When a (1 0 0)-oriented AlBP₂ surface (Pmn2₁) (thickness t = 8.6 Å) is calculated with r2SCAN+D3(BJ), the VBM depth below vacuum is 5.5 eV.